{"compound": "Hf1 O4 Zr1", "space_group": "Pc", "system": "complex of an Y-for-Hf substitution and a Mg-for-Hf substitution (Y_Hf–Mg_Hf), polar orthorhombic phase, Hf and Zr in alternate (001) planes, charge 0, spin 1/2, about C1 symmetry, nucleus: Mg with 6 O at 1.98 to 2.32 Å, part of the defect, 3.04 Å from the atom with the most spin", "method": "HSE06 hybrid DFT", "remark": "a lower, rearranged state exists; the isotropic part lacks core polarization", "principal value of A(²⁵Mg) with the lowest magnitude [MHz]": 0.13, "principal value of A(²⁵Mg) with the second-largest magnitude [MHz]": 0.49, "largest-magnitude ²⁵Mg A-tensor eigenvalue [MHz]": 0.50}